[r2SCAN molecular dynamics] fluorinated (1̄11) surface of monoclinic HfO₂, carrying 18.3 F per nm², after 4.6 exchanges per nm², each of an O for 2 F, one impact of a neutral 50 eV Ar atom, along the surface normal, aiming point 0.1 Å from the uppermost Hf atom, trajectory missing F 1.2 Å above the top by 1.35 Å and F 1.0 Å above the top by 1.67 Å, 0 K slab, depth d > 0 below the host's highest atom, d < 0 above it (remark: one trajectory, not a mean): ΔE_pot(t = 28.7 fs) = 10.78 eV, ΔE_pot(t = 36 fs) = 8.02 eV, ΔE_pot(t = 43.1 fs) = 10.82 eV, ΔE_pot(t = 50.1 fs) = 11.92 eV, ΔE_pot(t = 90.5 fs) = 13.87 eV, ΔE_pot(t = 299.6 fs) = 15.61 eV
[DD-r2SCAN] α-quartz SiO2 (space group P3221), Hf on Si's site next to interstitial F, net spin 0 μB at charge +1 and 1 μB at charge 0, in a metastable form at charge +1 (remark: the same atoms are lower as another defect): charge-state transition level (+1/0) referenced to the VBM = 1.58 eV, charge-state transition level (+1/0) under the CBM = 9.00 eV
[r2SCAN+rVV10//rev-vdW-DF2] reaction Ir(hfac)(CO)2(g) + 15/2 H2O2(g) → Ir(s) + 7 CO2(g) + 5 H2O(g) + 6 HF(g), hfac: hexafluoroacetylacetonate (remark: this method missed its lab check, putting depositions too far uphill): electronic energy of reaction = -26.48 eV, free energy of reaction, ΔGr, at 200 °C and a partial pressure of 1 bar for each gas = -33.06 eV, free energy of reaction, ΔGr, at 300 °C and a partial pressure of 1 bar for each gas = -34.34 eV, free energy of reaction, ΔGr, at 400 °C and a partial pressure of 1 bar for each gas = -35.62 eV